Simulation summary

[PBEsol] amorphous Ru₂₄Ta₃₆C₄₀ (a-Ru₂₄Ta₃₆C₄₀), formed by rapid cooling of the melt (remark: some light atoms bonded to each other; one sample is partly crystalline; a learned potential made the glass): typical distance from Ru to the nearest Ru = 2.68 Å, typical distance from Ru to the nearest Ta = 2.69 Å, typical distance from Ru to the nearest C = 2.03 Å, typical distance from Ta to the nearest Ta = 2.94 Å, typical distance from Ta to the nearest C = 2.13 Å, typical distance from C to the nearest C = 2.77 Å
[PBEsol] substitutional Ni on the Al site at the Σ3 (112)[11̄0] symmetric tilt grain boundary of CsCl-type RhAl, solute concentration at the boundary of 1 atom/0.87 nm² (remark: not checked against measurements): Rice-Wang change in the work of separation per solute atom (negative if embrittling) (solute left where the cleavage finds it) = 0.73 eV